Simulation summary

| formula | system | method | remark | energy relative to AcB CaB stacking [meV per unit cell] | vertical distance between the nearest atomic planes of adjacent layers [angstrom] |
|---|---|---|---|---|---|
| bilayer of BiTeCl (Te-Bi-Cl from the bottom) on BiTeCl (Cl-Bi-Te from the bottom) midway between AcB CaB and AcB AbC stacking | sites lettered from the bottom, anions in capitals | r2SCAN+rVV10 | not checked against measurements | 21.21 | 3.472 |